Simulation summary

Sb_{C} in 4H-SiC (4H polytype, C(h) site, q = +1, no phonon-carrier scattering, defect concentration 1×10²⁰ cm⁻³, directionally averaged) was studied in HSE06 (partly with r2SCAN force constants) + T-matrix and Boltzmann transport (remark: the same calculation in r2SCAN missed its lab check on dopants that give free carriers; the defect's scattering is probably a little low; from a small supercell, whose images affect the defect strongly), where its lattice contribution to the thermal conductivity at 200 K equals 219 W/m-K, its lattice contribution to the thermal conductivity at 400 K equals 119 W/m-K and its lattice contribution to the thermal conductivity at 600 K equals 85.6 W/m-K.